Calculated properties

According to r2SCAN+rVV10, the reaction O-SiH(NMe2)2* + H2O → O-SiH(NMe2)(OH)* + HNMe2 (co-reactant's ligand exchange; following O-H* + SiH(NMe2)3 → O-SiH(NMe2)2* + HNMe2; the grafted Si is bonded to one O of the surface) on (-111) surface of monoclinic HfO<sub>2</sub>, hydroxylated with 2.3 terminal and 2.3 bridging OH per nm² (1.31 nm² supercell) (remark: charges from the smooth valence density) has a q<sub>Bader</sub>(reacting Si) at the TS of 3.04 e, a q<sub>Bader</sub>(reacting N) at the TS of -1.42 e, a q<sub>Bader</sub>(reacting O) at the TS of -1.34 e and a q<sub>Bader</sub>(reacting H) at the TS of 0.58 e.

According to r2SCAN+rVV10, the reaction O-H* + Si2Cl6 → O-Si(SiCl3)Cl2* + HCl (first ligand exchange; SiCl3 = trichlorosilyl) on α-quartz SiO<sub>2</sub>(0001) hydroxylated with 9.7 geminal silanols per square nanometre (1.44 nm² surface cell) (remark: the saddle covers only part of the step) has a net Bader charge of the reacting Si atom at the saddle point of 2.33 e and a net Bader charge of the reacting Cl atom at the saddle point of -0.75 e.